r2SCAN meta-GGA gives La1 Ni2 Si2 (C2/c) a crystallographic density D_x of 6.25 g cm⁻³, a formation energy with respect to competing phases of -11 meV/atom, an energy of cohesion of 5.29 eV/atom and a Fermi-level density of states of 0.53 per eV per atom.

r²SCAN+rVV10 predicts that the (011) face of F6 N1 O2 Pt1 (Cmmm) has a specific surface energy of 0.3 J m⁻².